Computed values

Task: estimate the PBEsol result for a 5-atom bismuth cluster supported on hydroxylated α-Al2O3(0001) bearing 15.3 bridging OH per square nanometre (lowest-energy structure found, unreacted with the surface) (remark: the same calculation in r2SCAN+rVV10 missed its lab check; a cluster changed between flat and heaped in this method; the flat form isn't level).
Answer: Eb/n relative to isolated adatoms (positive = attractive) 1.89 eV, ΔE for detaching one adatom to infinite separation on the surface 1.28 eV, binding energy per atom relative to free atoms (positive = bound) 2.34 eV and energy cost of dividing into two surface-bound clusters with 3 and 2 atoms 1.97 eV

Q: What does PBEsol give for a 2-atom W cluster on Ru(0001) covered by a full monolayer of H in fcc hollow sites (lowest energy found, reactions with the surface allowed) (remark: the same calculation in r2SCAN+rVV10 missed its lab check; it reacts with the surface, and a lower structure may well be missing)?
A: The Eb/n relative to isolated adatoms (positive = attractive) is 0.74 eV.

Task: estimate the RPBE result for the clean distorted cubic TaN(100) surface with an adsorbed Nb_2 cluster (lowest-energy structure found, unreacted with the surface) (remark: the same calculation in r2SCAN+rVV10 missed its lab check; rests on an intact structure that is metastable against reacting with the surface; a soft, vacancy-free slab, unlike the real crystal).
Answer: Eb/n relative to isolated adatoms (positive = attractive) 0.90 eV and ΔE for detaching one adatom to infinite separation on the surface 1.79 eV

Q: What does HSE06+D3(BJ)//r2SCAN+rVV10 give for cobalt cluster (n = 2) on a monolayer MoTe2 support (lowest-energy structure found, unreacted with the surface) (remark: the same calculation in r2SCAN+rVV10 missed its lab check; an atom lies within the surface; includes the cost of raising sunken adatoms to the surface; a much lower form may have been missed; rests on an intact structure that is metastable against reacting with the surface; the flat form isn't level)?
A: The Eb/n relative to isolated adatoms (positive = attractive) is -0.36 eV and the ΔE for detaching one adatom to infinite separation on the surface is -0.72 eV.

Task: estimate the PBEsol result for a supported 6-atom Mn cluster on hydroxylated m-HfO2(-111) bearing 2.3 terminal and 2.3 bridging OH groups per square nanometre (lowest-energy structure found, unreacted with the surface) (remark: the same calculation in r2SCAN+rVV10 missed its lab check; rests on an intact structure that is metastable against reacting with the surface).
Answer: Eb/n relative to isolated adatoms (positive = attractive) 1.10 eV and binding energy per atom relative to free atoms (positive = bound) 2.47 eV

Task: estimate the HSE06+D3(BJ)//r2SCAN+rVV10 result for an adsorbed Ta2 cluster on the basal plane of monolayer 1T-SnS2 (lowest energy found, reactions with the surface allowed) (remark: the same calculation in r2SCAN+rVV10 missed its lab check; it reacts with the surface, and a lower structure may well be missing; the program warned about an electronic state).
Answer: Eb/n relative to isolated adatoms (positive = attractive) 0.83 eV

Task: estimate the rev-vdW-DF2 result for tantalum cluster (n = 4) on a monolayer MoSe2 support (lowest-energy structure found, unreacted with the surface) (remark: the same calculation in r2SCAN+rVV10 missed its lab check; rests on an intact structure that is metastable against reacting with the surface).
Answer: Eb/n relative to isolated adatoms (positive = attractive) 2.76 eV, ΔE for detaching one adatom to infinite separation on the surface 3.90 eV, E/atom above the bulk metal 3.16 eV, binding energy per atom relative to free atoms (positive = bound) 5.10 eV and energy cost of dividing into two surface-bound clusters with 2 and 2 atoms 5.78 eV

Q: What does r2SCAN+rVV10 give for a 3-atom Bi cluster on Pt(111) (lowest form found, unreacted with the surface) (remark: this method missed its lab check; a larger cell may hold a lower, longer shape; the program warned about an electronic state)?
A: The Eb/n relative to isolated adatoms (positive = attractive) is -0.35 eV, the ΔE for detaching one adatom to infinite separation on the surface is -0.61 eV and the binding energy per atom relative to free atoms (positive = bound) is 4.26 eV.

Task: estimate the RPBE result for Ti2 cluster on Rh(111) (lowest-energy structure found, unreacted with the surface) (remark: the same calculation in r2SCAN+rVV10 missed its lab check; rests on an intact structure that is metastable against reacting with the surface).
Answer: Eb/n relative to isolated adatoms (positive = attractive) -0.11 eV, ΔE for detaching one adatom to infinite separation on the surface -0.22 eV, E/atom above the bulk metal -0.99 eV and binding energy per atom relative to free atoms (positive = bound) 5.80 eV

Task: estimate the PBEsol result for Fe_2 on clean GaAs(110) (lowest-energy structure found, unreacted with the surface) (remark: the same calculation in r2SCAN+rVV10 missed its lab check; an atom lies within the surface; rests on an intact structure that is metastable against reacting with the surface; a cluster changed between flat and heaped in this method; the flat form isn't level).
Answer: Eb/n relative to isolated adatoms (positive = attractive) 0.49 eV, ΔE for detaching one adatom to infinite separation on the surface 0.97 eV, E/atom above the bulk metal 1.66 eV and binding energy per atom relative to free atoms (positive = bound) 3.99 eV

Task: estimate the rev-vdW-DF2 result for a 4-atom Au cluster on CH3-terminated Si(111), with one CH3 per top-layer Si atom (lowest-energy structure found, unreacted with the surface) (remark: the same calculation in r2SCAN+rVV10 missed its lab check; may include a change of the surface itself; an atom lies within the surface; includes the cost of raising sunken adatoms to the surface; the intact adatom is only metastable; rests on an intact structure that is metastable against reacting with the surface).
Answer: Eb/n relative to isolated adatoms (positive = attractive) 1.37 eV and ΔE for detaching one adatom to infinite separation on the surface 2.12 eV

Q: What does r2SCAN+rVV10 give for a 6-atom Nb cluster on bare β-Mo2N(001) (lowest form found, unreacted with the surface) (remark: this method missed its lab check; rests on an intact structure that is metastable against reacting with the surface; the slab's magnetism may be an artefact)?
A: The Eb/n relative to isolated adatoms (positive = attractive) is 0.88 eV, the ΔE for detaching one adatom to infinite separation on the surface is 1.12 eV, the E/atom above the bulk metal is 0.79 eV, the binding energy per atom relative to free atoms (positive = bound) is 5.97 eV, the energy cost of dividing into two surface-bound clusters with 4 and 2 atoms is 1.33 eV and the energy cost of dividing into two surface-bound clusters with 3 and 3 atoms is 2.18 eV.